{"compound": "clean Ru(0001)", "system": "reaction Hf(NMe2)4 → Hf(NMe2)3* + NMe2* (Hf(NMe2)4 = tetrakis(dimethylamido)hafnium) at a full inhibitor layer of benzaldehyde (bound by benzaldehyde → C7H5O* + ½ H2; 2.5 per nm²), 1.57 nm² supercell, gas pressure 10 Pa", "method": "transition-state theory on r2SCAN+rVV10", "remark": "not checked against measurements; an unconfirmed saddle; the inhibitors move aside, over an unknown barrier; with estimated vibrations", "log₁₀ of the Arrhenius prefactor for the surface reaction starting from the adsorbed state, in s⁻¹, at 250 °C": 8.6, "common logarithm of the forward reaction rate coefficient (per second, from the adsorbed state) at 250 °C": -10.2}
{"compound": "bare Mo(110)", "system": "reaction MoO2Cl2 → MoO2Cl* + Cl* at a full inhibitor layer of hexanethiol (bound by HexSH → C6H13* + S* + ½ H2; 2.6 per nm²), 1.54 nm² cell, gas at 10 Pa", "method": "transition-state theory on r2SCAN+rVV10", "remark": "not checked against measurements; a higher saddle may lie on the way; from a constrained structure, not a true saddle; the inhibitors move aside, over an unknown barrier; with estimated vibrations", "log₁₀ of the Arrhenius prefactor for the surface reaction starting from the adsorbed state, in s⁻¹, at 400 °C": 13.2, "common logarithm of the forward reaction rate coefficient (per second, from the adsorbed state) at 400 °C": 11.0}
{"compound": "a-Si3N4 with 4.3 NH2/nm² and 4.3 NH/nm²", "system": "reaction RuO4 → RuO4* (in which the surface's Si-N bond parts) at a full inhibitor layer of methanesulfonic acid (bound by MeSO3H + NH2* → CH3SO3* + NH3; 3.4 per nm²), less one molecule per cell,, 1.16 nm² supercell, gas pressure 10 Pa", "method": "transition-state theory on r2SCAN+rVV10", "remark": "not checked against measurements; a structure isn't fully relaxed; from a constrained structure, not a true saddle; its edge-sharing tetrahedra may be unusually reactive; one patch of a glass that a learned potential made; the slab has a lower form; with estimated vibrations", "log₁₀ of the Arrhenius prefactor for the surface reaction starting from the adsorbed state, in s⁻¹, at 250 °C": 12.3, "common logarithm of the forward reaction rate coefficient (per second, from the adsorbed state) at 250 °C": -22.9}
{"compound": "amorphous WO3 with 4.1 OH per nm² (a model of tungsten's native oxide)", "system": "reaction Hf(NEtMe)4 → Hf(NEtMe)3* + NEtMe* (Hf(NEtMe)4 = tetrakis(ethylmethylamido)hafnium), 1.46 nm² cell, gas at 10 Pa", "method": "transition-state theory on r2SCAN+rVV10", "remark": "this method missed its lab check on sticking probabilities; from a constrained structure, not a true saddle; one patch of a glass that a learned potential made; with estimated vibrations", "log₁₀ of the Arrhenius prefactor for the surface reaction starting from the adsorbed state, in s⁻¹, at 250 °C": 13.1, "common logarithm of the forward reaction rate coefficient (per second, from the adsorbed state) at 250 °C": 9.5}
{"compound": "a-Ta2O5 slab with 4.7 surface OH per nm²", "system": "reaction O-[C5H13O2Si]* + Ru(EtCp)2 → O-Ru(EtCp)* + [C5H13O2Si]EtCp (Ru(EtCp)2 = bis(ethylcyclopentadienyl)ruthenium) at a full inhibitor layer of trimethoxy(propyl)silane (bound by Si(nPr)(OMe)3 + H* → SiC5H13O2* + CH4O; 1.6 per nm²), less one molecule per cell,, 1.27 nm² supercell, gas pressure 10 Pa", "method": "transition-state theory on r2SCAN+rVV10", "remark": "not checked against measurements; from a constrained structure, not a true saddle; one patch of a glass that a learned potential made; the slab has a lower form; with estimated vibrations", "log₁₀ of the Arrhenius prefactor for the surface reaction starting from the adsorbed state, in s⁻¹, at 250 °C": 12.0, "common logarithm of the forward reaction rate coefficient (per second, from the adsorbed state) at 250 °C": -40.2}
{"compound": "Si(100)-(2×1), with one H on each dimer atom", "system": "reaction Si-H* + aniline → Si-NHPh* + H2, 1.18 nm² cell, gas at 10 Pa", "method": "transition-state theory on r2SCAN+rVV10", "remark": "this method missed its lab check on sticking probabilities; a lower path may exist; with estimated vibrations", "log₁₀ of the Arrhenius prefactor for the surface reaction starting from the adsorbed state, in s⁻¹, at 250 °C": 11.2, "common logarithm of the forward reaction rate coefficient (per second, from the adsorbed state) at 250 °C": -5.1}
{"compound": "a-HfO2 slab with 6.7 surface OH per nm²", "system": "reaction O-[C3H9Si]* + HfCp2Cl2 → O-Hf(C5H5)2Cl* + [C3H9Si]Cl (HfCp2Cl2 = dichlorobis(cyclopentadienyl)hafnium) at a full inhibitor layer of (dimethylamino)trimethylsilane (bound by SiMe3(NMe2) + H* → SiC3H9* + C2H7N; 2.5 per nm²), 1.19 nm² supercell, gas pressure 10 Pa", "method": "transition-state theory on r2SCAN+rVV10", "remark": "not checked against measurements; a higher saddle may lie on the way; an unconfirmed saddle; one patch of a glass that a learned potential made; with estimated vibrations", "log₁₀ of the Arrhenius prefactor for the surface reaction starting from the adsorbed state, in s⁻¹, at 250 °C": 13.4, "common logarithm of the forward reaction rate coefficient (per second, from the adsorbed state) at 250 °C": -19.4}
{"compound": "a-Al2O3 slab with 7.2 surface OH per nm²", "system": "reaction Mo(cht)(CO)3 → Mo(cht)(CO)2* + CO (Mo(cht)(CO)3 = tricarbonyl(cycloheptatriene)molybdenum) at a full inhibitor layer of acetylacetone (enol) (bound by Hacac + OH* → C5H7O2* + H2O; 3.6 per nm²), 1.11 nm² supercell, gas pressure 10 Pa", "method": "transition-state theory on r2SCAN+rVV10", "remark": "not checked against measurements; a surface atom is drawn up, over an unknown barrier; an unconfirmed saddle; one patch of a glass that a learned potential made; the slab has a lower form; with estimated vibrations", "log₁₀ of the Arrhenius prefactor for the surface reaction starting from the adsorbed state, in s⁻¹, at 250 °C": 11.8, "common logarithm of the forward reaction rate coefficient (per second, from the adsorbed state) at 250 °C": -14.1}